Simulation summary

According to r2SCAN meta-GGA, Al8LaSr3 (space group No. 63) (remark: the magnetic order is undecided) has a maximum local moment m_max of 0.14 Bohr magnetons, a μ_0M_s of 0.03 T and an abs(P(E_F)) of 26 %. At the r2SCAN+U level, Ti6V8O28BP (space group No. 1) shows a maximum local moment m_max of 1.57 Bohr magnetons, a μ_0M_s of 0.00 T and a FM stabilisation energy against the most favourable competing order of -6 meV per magnetic atom. According to r2SCAN meta-GGA, NiMnAs (space group No. 189) has a maximum local moment m_max of 3.80 Bohr magnetons, a μ_0M_s of 0.00 T, an abs(P(E_F)) of 0.00 % and a FM stabilisation energy against the most favourable competing order of -23 meV per magnetic atom. According to r2SCAN meta-GGA, Ga4Co5Te2 (space group No. 166) has a maximum local moment m_max of 0.97 Bohr magnetons, a μ_0M_s of 0.00 T, an abs(P(E_F)) of 0.00 % and a FM stabilisation energy against the most favourable competing order of -13.3 meV per magnetic atom.